Simulation summary

Q: What does DFT (r2SCAN) give for W5Ti (space group C2/m)?
A: The bulk modulus is 276 GPa.

Task: estimate the DFT (LDA) result for PbPtZr (space group F-43m).
Answer: bulk modulus 145 GPa

Task: estimate the DFT (LDA) result for Pd2ZrMg (space group Fm-3m).
Answer: bulk modulus 147 GPa

Task: estimate the SevenNet-0 (machine-learned potential) result for Li6PO5I (space group F-43m).
Answer: bulk modulus 51 GPa

Q: What does DFT (PBEsol) give for Co8W2MoTa (space group P3m1)?
A: The bulk modulus is 302 GPa.

Q: What does DFT (PBEsol) give for NaLi2Rh3Se6 (space group R-3)?
A: The bulk modulus is 61 GPa.

Task: estimate the MACE-MPA-0 (machine-learned potential) result for SnNiMn (space group P63/mmc).
Answer: bulk modulus 109 GPa

Task: estimate the PET-MAD-S 1.6 (machine-learned potential) result for InAu6Ba2 (space group Fm-3m).
Answer: bulk modulus 66 GPa

Q: What does DFT (PBEsol) give for Cs2TeO4 (space group I4/mmm)?
A: The bulk modulus is 42 GPa.

Task: estimate the DFT (PBEsol) result for Al4B2As5Sb (space group P3m1) (on the lattice of Ga4B2As5Sb).
Answer: bulk modulus 81 GPa

Task: estimate the DFT (PBEsol) result for Cd3Al3Rh4Ir2 (space group Pmmm).
Answer: bulk modulus 191 GPa

Q: What does PET-OMAD-S (machine-learned potential) give for BiCdKBr6 (space group P312)?
A: The bulk modulus is 12 GPa.

Task: estimate the PET-OMAD-S (machine-learned potential) result for InAgPdPt (space group Pmmm).
Answer: bulk modulus 157 GPa

Task: estimate the PBEsol+D3(BJ) result for Os3Nb (space group Pm-3m).
Answer: bulk modulus 371 GPa

Task: estimate the DFT (PBEsol) result for In3AlGa2As3Sb3 (space group P31m).
Answer: bulk modulus 54 GPa

Q: What does PET-OMAD-S+D3(BJ) (machine-learned potential) give for MgCd3Se3Te (space group P3m1)?
A: The bulk modulus is 50 GPa.

Task: estimate the MACE-MPA-0 (machine-learned potential) result for TaZrSiGe (space group Pmmm).
Answer: bulk modulus 147 GPa

Q: What does DFT (r2SCAN) give for CrRhPd6 (space group P4/mmm) (remark: not the ground state; doubtful)?
A: The bulk modulus is 180 GPa.

Task: estimate the PET-OMat-S (machine-learned potential) result for In3S4 (space group C2/m).
Answer: bulk modulus 42 GPa

Q: What does MACE-MPA-0+D3(BJ) (machine-learned potential) give for InNaGeS4 (space group I-4)?
A: The bulk modulus is 24 GPa.

Task: estimate the DFT (r2SCAN) result for CoNi5In2 (space group I4/mmm).
Answer: bulk modulus 152 GPa

Task: estimate the PET-MAD-S 1.6 (machine-learned potential) result for Ti3MgC (space group Pm-3m).
Answer: bulk modulus 158 GPa

Task: estimate the SevenNet-l3i5 (machine-learned potential) result for PdCoTi6 (space group I4/mmm) (remark: doubtful: it relaxed to a cell whose proportions differ from the given one's by over 8%).
Answer: bulk modulus 133 GPa

Task: estimate the DFT (r2SCAN) result for Ag7Ir (space group Fm-3m) (using the IrPd7 cell parameters).
Answer: bulk modulus 243 GPa

Task: estimate the DFT (r2SCAN) result for Cu3Ga (space group Fm-3m).
Answer: bulk modulus 148 GPa

Task: estimate the DFT (r2SCAN) result for Mg2Cd3S4Se (space group I-4m2).
Answer: bulk modulus 59 GPa

Task: estimate the DFT (PBEsol) result for Gd2C (space group R-3m).
Answer: bulk modulus 52 GPa

Q: What does DFT (PBEsol) give for Ba3SiO (space group Pm-3m)?
A: The bulk modulus is 43 GPa.

Q: What does PET-OMAD-S+D3(BJ) (machine-learned potential) give for Cd4SSe2Te (space group P-4m2)?
A: The bulk modulus is 55 GPa.

Q: What does r²SCAN+D3(BJ) give for PtSn2S6 (space group P-3m1)?
A: The bulk modulus is 41 GPa.

Q: What does DFT (PBEsol) give for Bi2Ba (space group P21/m)?
A: The bulk modulus is 31 GPa.

Q: What does vdW-DF-cx give for SnAgSb (space group F-43m)?
A: The bulk modulus is 60 GPa.